| formula | case | functional | remark | result |
|---|---|---|---|---|
| alpha-cristobalite SiO₂ (101) surface carrying 4.9 × 10¹⁴ single silanols/cm² | band of the Al-O stretch of OH bonded to Al (mixed with the Si-O stretch of OH bonded to Al and Si; one mode per cell) at the reacting site after the step Al-O-H* + Hf(NMe2)4 → Al-O-Hf(NMe2)3* + HNMe2 (earlier: AlMe3 monomer binds at O-H and loses Me as CH4, then H2O replaces the grafted group's Me with OH, releasing CH4 (twice)), cell area 1.6 nm² | r2SCAN+rVV10 | such values missed their lab check in r2SCAN+rVV10; the product may have lower forms | harmonic wavenumber 795 cm-1; harmonic wavenumber with D in place of H 781 cm-1 |
| hydroxylated α-Al2O3(0001), with 15.3 bridging OH per nm² | C atom (in a molecule with no bond to the surface; bonded to 3 H and C; one of 4 alike) of intact adsorbed Si(OEt)4, coverage 0.73 per nm² | r2SCAN ΔSCF on r2SCAN+rVV10 geometries | its lab check passed, but had no case like this | core-level C 1s binding energy (from the vacuum level of the adsorbate-free surface, calibrated to one measured line) 289.62 eV |
| wurtzite Al₀.₆₇Sc₀.₃₃N(0001) film sandwiched between two Mo(110) electrodes under short-circuit boundary conditions | 8 cation planes thick, ordered alloy with zigzag chains of the rarer cation, bcc Mo strained to fit the film, abrupt single-domain model, polarized from bottom to top, with one N moved from the film's outermost layer into the electrode at the top interface, one per 83 Å², neutral cell, planes counted from the interface that the polarization points away from | r2SCAN+rVV10 | not checked against measurements | defect-induced band shift relative to the Fermi level in cation plane 7 -0.26 eV; defect-induced band shift relative to the Fermi level in cation plane 8 -0.22 eV |
| amorphous In-Zn oxide (In:Zn = 1:2) | O atom (bonded to 1 In and 3 Zn at 1.96 to 2.16 Å), defect-free, quenched sample 4 | HSE06 on r2SCAN geometries | such values missed their lab check; a learned potential made the glass | quadrupole coupling C_Q of ¹⁷O -1.68 MHz |